According to PBE0-D3(BJ)//ωB97X-D3(BJ), the gas-phase reaction WOF$_4$ + CH$_3$SH → WO(CH$_3$S)F$_3$ + HF (remark: the same calculation in ωB97M-V missed its lab check on activation energies; the saddle lies below the separated products) has an enthalpic barrier at 298 K from infinitely separated reactants along the singlet reaction path of 29.4 kJ/mol. At the r2SCAN level, a Zn atom (bonded to 3 O; to 4 O without the defect; 2.18 Å from the defect) at an O vacancy holding one H (charge -1; as H on metal; the missing O was bonded to 1 In, 1 Ga and 2 Zn; nearest metals In at 1.7 Å, Zn at 2.1 Å, Zn at 2.2 Å, Ga at 2.6 Å and Ga at 3.5 Å) in amorphous In-Ga-Zn-O (In:Ga:Zn = 1:1:2) (remark: such values missed their lab check; a learned potential made the glass; metals trap two of the electrons, and in HSE06 such forms are almost never as stable as charge +1; the sign means little, as η is near 1) shows a ⁶⁷Zn NMR quadrupolar coupling parameter C_Q of 16.7 MHz and an electric field gradient asymmetry parameter of 0.96. At the r2SCAN level, a Ga atom (neighbours O at 1.88, 1.88, 1.89 and 1.95 Å; nearest metal Zn at 3.02 Å; 2.27 Å from the defect) at an O vacancy (charge +2; the missing O was bonded to 1 Ga and 2 Zn; nearest metals Ga at 2.3 Å, Zn at 2.4 Å, Zn at 2.9 Å, Ga at 2.9 Å and Ga at 3.1 Å) in amorphous gallium zinc oxide with an atomic Ga:Zn ratio of 1:1 (remark: such values missed their lab check; a learned potential made the glass) shows a NQCC C_Q for Ga-71 of 57.4 MHz and an electric field gradient asymmetry parameter of 0.11. According to HISS, O vacancy near the amorphous ZrO$_2$/amorphous Al$_2$O$_3$ interface (in the amorphous Al$_2$O$_3$, 0.9 Å away from interface 1) (remark: one site in one model; includes a wider rearrangement of the stack; a lower structure may be missing; the same calculation in HSE06 missed its lab check) has an E$_t$ − E$_v$ (+2/0), a-ZrO$_2$ of 4.79 eV.